Computed values

r²SCAN predicts that 4H-SiC (P63mc) with Ge on 2.78% of the C sites (1.3×10²¹ cm⁻³) (periodic array of neutral dopants, site beside 4 Si (quasi-cubic), at the undoped r2SCAN lattice, site symmetry 3m, no spin-orbit coupling) (remark: not checked against measurements; another form is close in energy, and other methods may prefer it; the valence band edge is ill-defined) has a calculated mean energy of the Ge p level in the gap (above the valence band edge) of 0.20 eV, a calculated bottom of the Ge p level in the gap (above the valence band edge) of -0.44 eV, a calculated top of the Ge p level in the gap (above the valence band edge) of 0.68 eV, a filling fraction of the gap level with Ge p character of 100 % and a share on Ge of the Ge p level in the gap of 27 %.